* Al2O3 (amorphous, 7.2 surface OH per nm²), surface O atom (bonded to 3 Al; accepting an H bond from O; 2.9 Å below the adsorbate-free surface's top heavy atom) beside intact adsorbed WOCl4, at a coverage of 0.90/nm²: r2SCAN+rVV10 (remark: one small patch, and a learned potential made the glass; the surface is metastable, as it has a lower form; a bond of the surface opens) distance from O to its nearest bonded Al neighbour 1.78 angstrom, maximum bond distance r_max(O–Al) 1.93 angstrom, H···A contact length of the accepted hydrogen bond (D = O) 1.65 angstrom
* bare (111)-oriented aluminum surface, O atom (bonded to 3 Al of the surface) of the adsorbed product of the step MoO2Cl2 → MoOCl2* + O*, at a coverage of 0.91/nm²: r2SCAN+rVV10 (remark: the product may have lower forms) shortest O–Al_surf bond distance 1.82 angstrom, longest adsorbate–surface O–Al bond 1.84 angstrom, Δz above the uppermost heavy atom of the adsorbate-free surface 0.8 angstrom